crystal; space group; system; method; frequency below which heat is carried (50%) [cm-1]; frequency below which heat is carried (90%) [cm-1]
BaY2Si2O7F2; P-1, No. 2; at 600 kelvin; r²SCAN; 54; 265
chalcopyrite ZnSnN2; -; at 600 kelvin; r²SCAN; 74; 169
ordered Hg0.25Cd0.75Te; P-43m, No. 215; at 300 kelvin; r2SCAN+rVV10; 28; 79
Sr6CdHf(BO3)6; R-3, No. 148; at 600 kelvin; r²SCAN; 46; 158